We ran PET-OMat-S (machine-learned potential) on RbCN (R3m) and found that its elastic stiffness constant C11 is 14.92 GPa, its elastic stiffness constant C12 is 13.86 GPa, its elastic stiffness constant C13 is 10.11 GPa, its elastic stiffness constant C33 is 45.87 GPa and its elastic stiffness constant C44 is 2.44 GPa.
We ran PET-OMat-S (machine-learned potential) on Rh2CoAl2 (I4/mmm) and found that its elastic stiffness constant C11 is 113.8 GPa, its elastic stiffness constant C12 is 246.1 GPa, its elastic stiffness constant C13 is 136.6 GPa, its elastic stiffness constant C33 is 240.1 GPa and its elastic stiffness constant C44 is 98.89 GPa.
We ran r2SCAN on SrWF6 (R-3m, rhombohedral) (remark: doubtful: the cell is unstable against strain in DFT) and found that its elastic stiffness constant C11 is 84.01 GPa, its elastic stiffness constant C12 is 67.67 GPa, its elastic stiffness constant C13 is 42.75 GPa, its elastic stiffness constant C33 is 126.7 GPa and its elastic stiffness constant C44 is -31.48 GPa.
We ran MACE-MPA-0 (machine-learned potential) on Cs2LiIrO6 (Fm-3m, cubic) and found that its elastic stiffness constant C11 is 16.44 GPa, its elastic stiffness constant C12 is 37.71 GPa and its elastic stiffness constant C44 is 16.24 GPa.